First-principles data

NiCo<sub>2</sub>, thin (001)-oriented layer, ~10 Å slab cut parallel to {100} of the cubic parent structure, with Fe occupying the outermost Co sites
functional: DFT (r2SCAN)
net magnetic moment μ: 1.60 Bohr magnetons per atom

tetragonal Co<sub>2</sub>NbMg(110) slab (P4/mmm), 8.6 Å thick film
functional: mBEEF
net magnetic moment μ: 0.41 Bohr magnetons per atom

monoclinic RuOsMg<sub>2</sub>O<sub>8</sub> (P2)
functional: DFT (r2SCAN)
remark: doubtful
net magnetic moment μ: 0.16 Bohr magnetons per atom

orthorhombic Nd<sub>2</sub>LiO<sub>3</sub>H(010) slab (Immm), 3.6 Å thick film
functional: PBEsol+SOC
net magnetic moment μ: 0.84 Bohr magnetons per atom